{"formula": "cubic lanthanum sesquioxide", "sg": "#206", "case": "(111) biaxial strain, ε = +2.4%", "xc": "DFT-r2SCAN", "energy relative to the unstrained cell [meV/atom]": 12.02, "mean in-plane stress, positive in tension [GPa]": 4.227}
{"formula": "NiCo2Si6", "sg": "#139", "case": "uniaxial strain ∥ [110]: +2%, transverse dimensions constant", "xc": "GFN1-xTB (tight binding)", "energy relative to the unstrained cell [meV/atom]": 2.617, "uniaxial stress, positive in tension [GPa]": 2.867}
{"formula": "Hf3SnO8", "sg": "Amm2", "xc": "DFT-PBE", "calculated smallest direct gap [eV]": 3.121}
{"formula": "WNbTa2O8", "sg": "#44", "case": "(001) biaxial strain, ε = -0.8%", "xc": "PET-MAD-S 1.6 (machine-learned potential)", "volume [Å³/atom]": 11.5}
{"formula": "tetragonal perovskite monostrontium ruthenate", "sg": "#140", "case": "(001) biaxial strain, ε = -1.5%", "xc": "DFT-PBEsol", "lattice constant a [Å]": 5.406, "lattice constant c [Å]": 8.017, "density [g/cm³]": 6.709, "mean distance to the nearest neighbour [Å]": 2.075, "shortest distance from Sr to its first shell of neighbours [Å]": 2.516, "longest distance from Sr to its first shell of neighbours [Å]": 3.052, "observed": "unstrained SrRuO3 (orthorhombic perovskite, Pnma): density 6518 kg/m³"}
{"formula": "Hf3BaO6", "sg": "#155", "xc": "SevenNet-l3i5 (machine-learned potential)", "remark": "doubtful: it relaxed to a cell whose proportions differ from the given one's by over 8%; without LO-TO splitting", "top optical phonon [cm-1]": 621}
{"formula": "wurtzite ZnS", "sg": "P63mc", "xc": "DFT (LDA)", "calculated band gap [eV]": 2.02, "observed": "band gap 3.91 eV (2H, 2 K, gap at Gamma)"}
{"formula": "full-Heusler SnCo2Ti", "case": "pressurized to 3 GPa", "xc": "DFT-PBE", "remark": "doubtful: the average over energy may be far from the value at the Fermi level itself, and can even change the other way", "spin polarisation near the Fermi level [%]": 71.96}
{"formula": "Mg2SiGeO6", "sg": "#146", "xc": "MACE-MPA-0 (machine-learned potential)", "bulk modulus [GPa]": 180}
{"formula": "NbTaV2O8", "sg": "#12", "case": "(100) biaxial strain, ε = -3%", "xc": "PET-OMat-S (machine-learned potential)", "energy relative to the unstrained cell [meV/atom]": 18.26, "mean in-plane stress, positive in tension [GPa]": -8.177}
{"formula": "ZrHfBa2O6", "sg": "#123", "xc": "DFT-PBEsol", "mean electron mass [m_e]": 0.50}
{"formula": "KBaI2Br", "sg": "P4/mmm", "xc": "AM05", "lowest optical phonon at the zone centre (negative if imaginary) [cm⁻¹]": -52.24}